DFT results

Task: estimate the r²SCAN+U result for Fe5 Ni1 O8 (space group R-3m, #166).
Answer: crystal density 5.18 g/cm3 and ΔE vs. competing phases 18 meV atom⁻¹

Q: What does r²SCAN+U give for Sr2FeAlO5 (space group Ima2)?
A: The crystal density is 4.76 g/cm3 and the ΔE vs. competing phases is 1 meV atom⁻¹.

Q: What does r2SCAN meta-GGA give for Ge2 Mn2 Ti1 (space group I4/mmm, #139)?
A: The crystal density is 6.72 g/cm3, the cohesive energy per atom is 4.00 eV atom⁻¹ and the N(E<sub>F</sub>) is 0.49 per eV per atom.

Q: What does r2SCAN meta-GGA give for Li3Cr3TiO8 (space group R-3m)?
A: The crystal density is 4.13 g/cm3, the ΔE vs. competing phases is 43 meV atom⁻¹ and the cohesive energy per atom is 5.41 eV atom⁻¹.

Task: estimate the r²SCAN+U result for Fe9 Ge3 O16 (space group Pm, #6).
Answer: crystal density 5.40 g/cm3

Q: What does DFT (PBE) give for K2IBr (space group R-3m)?
A: The crystal density is 2.83 g/cm3, the ΔE vs. competing phases is 6 meV atom⁻¹ and the cohesive energy per atom is 2.74 eV atom⁻¹.

Task: estimate the r2SCAN meta-GGA result for Ir1 Li1 Pb1 (space group Pnma, #62).
Answer: crystal density 11.93 g/cm3, ΔE vs. competing phases 159 meV atom⁻¹, cohesive energy per atom 3.91 eV atom⁻¹ and N(E<sub>F</sub>) 0.54 per eV per atom

Q: What does DFT (PBE) give for Au1 Li1 Mg1 Sn1 (space group F-43m, #216)?
A: The crystal density is 7.43 g/cm3, the cohesive energy per atom is 2.66 eV atom⁻¹ and the N(E<sub>F</sub>) is 0.20 per eV per atom.